r²SCAN+SOC gives a neutral arsenic vacancy defect (v_{As}) (site 1 of 3) in As4 Cu3 Mg1 Sr2 in P-4m2 (40 atoms per supercell) a density of states within about 0.4 eV of the Fermi level of 0.155 states/eV per atom.